When CaNi4Sb2 in P42/mnm is calculated with r2SCAN, the lattice constant a is 7.625 Å, the lattice constant c is 3.923 Å, the density is 7.549 g/cm³, the mean distance to the nearest neighbour is 2.583 Å and the shortest distance between two atoms is 2.500 Å.
When gallium on the germanium site (Ga_Ge) (4-fold site) in Au1 Ba2 Ge3 In4 in C222, no. 21 (1 in 9) is calculated with r2SCAN, the lattice constant a is 7.022 Å, the lattice constant b is 7.003 Å, the lattice constant c is 10.94 Å, the mean distance from the doped site to its 4 nearest neighbours is 2.777 Å and the change in volume per atom is -0.279 %.
When Ti3Mo4RuN8 in Cm is calculated with r2SCAN, the lattice constant a is 22.68 Å, the lattice constant b is 2.873 Å and the lattice constant c is 4.928 Å.
We ran r2SCAN on manganese on the tantalum site (Mn_Ta) in Ta2O5 (tantalum(V) oxide) in Cmmm, no. 65 (1 in 12) and found that its lattice constant a is 3.829 Å, its lattice constant b is 12.94 Å, its lattice constant c is 3.839 Å, its mean distance from the doped site to its 6 nearest neighbours is 1.892 Å and its change in volume per atom is -1.445 %.
When Sr substituting for K in KLa2TaO6 in R3 (1 in 4) is calculated with HSE06 (remark: doubtful: the cells may differ in a second way, such as a distortion that only some of them made, so their differences needn't come from the stated change), the lattice constant a is 5.999 Å, the lattice constant c is 14.62 Å and the change in volume per atom is -1.600 %.
When F8 Sr1 Y2 in C2, no. 5 is calculated with HSE06, the lattice constant a is 13.13 Å, the lattice constant b is 4.219 Å, the lattice constant c is 5.620 Å, the density is 4.823 g/cm³, the mean distance to the nearest neighbour is 2.253 Å and the β of the conventional cell is 112.6 °.
When selenium on the arsenic site (Se_As) in As2 La2 O2 Pd1 Zn1 in P-4m2, no. 115 (1 in 8) is calculated with r2SCAN, the lattice constant a is 4.112 Å, the lattice constant c is 8.966 Å, the mean distance from the doped site to its 4 nearest neighbours is 2.795 Å and the change in volume per atom is 0.770 %.
When chromium on the rhenium site (Cr_Re) in Li2 O3 Re1 in R-3c, no. 167 (1 in 8) is calculated with r2SCAN, the lattice constant a is 4.965 Å, the lattice constant c is 14.75 Å, the mean distance from the doped site to its 6 nearest neighbours is 2.032 Å and the change in volume per atom is -1.333 %.
When iron on the calcium site (Fe_Ca) in Ca1 Nb1 O3 in R3c, no. 161 (1 in 6) is calculated with r2SCAN, the lattice constant a is 5.579 Å, the lattice constant c is 13.55 Å and the change in volume per atom is -1.923 %.
When potassium on the strontium site (K_Sr) (12-fold site) in In1 Sr6 Zn1 in C2/m, no. 12 (1 in 24) is calculated with PBEsol, the lattice constant a is 8.046 Å, the lattice constant b is 8.054 Å, the lattice constant c is 10.93 Å, the mean distance from the doped site to its 12 nearest neighbours is 4.218 Å and the change in volume per atom is 0.526 %.
We ran r2SCAN on hafnium on the zirconium site (Hf_Zr) in Ag1 Cu1 Zr1 in P-6m2, no. 187 (1 in 12) and found that its lattice constant a is 4.540 Å, its lattice constant c is 2.828 Å, its mean distance from the doped site to its 14 nearest neighbours is 2.948 Å and its change in volume per atom is -0.135 %.
We ran r2SCAN on IrRhCuSi in F-43m and found that its lattice constant a is 5.860 Å.
We ran r2SCAN on In3 Sc2 Se6 Y1 in C2/m, no. 12 and found that its lattice constant a is 6.925 Å, its lattice constant b is 11.98 Å and its lattice constant c is 8.008 Å.
We ran r2SCAN on Ca substituting for Ba in scheelite-type BaWO4 in I41/a (1 in 4) and found that its lattice constant a is 5.564 Å, its lattice constant c is 12.31 Å, its mean distance from the doped site to its 8 nearest neighbours is 2.601 Å and its change in volume per atom is -5.656 %.
When nickel on the rhodium site (Ni_Rh) in Cr1 Fe4 Rh1 in F-43m, no. 216 (1 in 4) is calculated with PBEsol (remark: doubtful), the lattice constant a is 6.493 Å, the mean distance from the doped site to its 16 nearest neighbours is 2.706 Å and the change in volume per atom is -0.731 %.
We ran r2SCAN on Au5 Sb2 Sn2 in C2/m, no. 12 and found that its lattice constant a is 13.36 Å, its lattice constant b is 4.471 Å and its lattice constant c is 8.896 Å.
When Cu substituting for Zn in AgZn2InS4 in I-42m (1 in 10) is calculated with r2SCAN, the lattice constant a is 5.596 Å, the lattice constant c is 11.15 Å, the mean distance from the doped site to its 4 nearest neighbours is 2.311 Å and the change in volume per atom is -0.465 %.
We ran r2SCAN on germanium on the arsenic site (Ge_As) in As1 In4 P2 Sb1 in I-4, no. 82 (1 in 5) and found that its lattice constant a is 6.121 Å, its lattice constant c is 12.19 Å, its mean distance from the doped site to its 4 nearest neighbours is 2.617 Å and its change in volume per atom is 0.030 %.
When Co2 Fe3 Ni1 in P4mm, no. 99 is calculated with PBEsol, the lattice constant a is 2.447 Å, the lattice constant c is 10.77 Å, the density is 8.861 g/cm³, the mean distance to the nearest neighbour is 2.446 Å and the shortest distance between two atoms is 2.443 Å.
When lithium on the copper site (Li_Cu) in stannite-type Cu2HgSnTe4 (25% Li) is calculated with r2SCAN, the lattice constant a is 6.316 Å, the lattice constant c is 12.38 Å, the mean distance from the doped site to its 4 nearest neighbours is 2.705 Å and the change in volume per atom is 1.917 %.
When bismuth on the mercury site (Bi_Hg) (site 1 of 4) in Cd3 Hg4 Mg1 Te8 in Pm, no. 6 (1 in 8) is calculated with r2SCAN, the lattice constant a is 8.001 Å, the lattice constant b is 4.713 Å, the lattice constant c is 15.25 Å, the mean distance from the doped site to its 4 nearest neighbours is 3.044 Å and the change in volume per atom is 2.004 %.
When Ag1 Ba2 O6 Sb1 in I4/m, no. 87 is calculated with HSE06, the lattice constant a is 5.584 Å, the lattice constant c is 9.305 Å, the density is 6.870 g/cm³, the mean distance to the nearest neighbour is 2.141 Å and the shortest distance between two atoms is 1.926 Å.
We ran HSE06 on arsenic on the vanadium site (As_V) in scheelite scandium orthovanadate (1 in 8) and found that its lattice constant a is 4.832 Å, its lattice constant c is 10.65 Å, its mean distance from the doped site to its 4 nearest neighbours is 1.696 Å and its change in volume per atom is -0.136 %.
We ran r2SCAN on Ti5Hf2C2N5 in P-1 and found that its lattice constant a is 3.096 Å, its lattice constant b is 6.887 Å and its lattice constant c is 7.530 Å.